Bi4SSe5, sheet
functional: PBE0@PBE
calculated largest Eg near the Fermi energy: 2.080 eV
calculated gap between the highest occupied and lowest unoccupied levels: 2.080 eV

L21 Co2MnSi(110) surface, 3.9 Å slab
functional: r2SCAN+rVV10
DOS within ~0.2 eV of EF: 0.732 states/eV per atom
spin polarisation in the vicinity of the Fermi level: -17.26 %
highest spin moment of any atom: 3.531 μ_B

NbO5Ta [Pmc21, no. 26]
functional: HSE06@PBE
calculated Eg: 4.56 eV

α-cristobalite-like carbon dioxide, neutral Vac_C center, 24 atoms per supercell
functional: r2SCAN
total spin magnetic moment of the cell: 4 μ_B
highest spin moment of any atom: 0.705 μ_B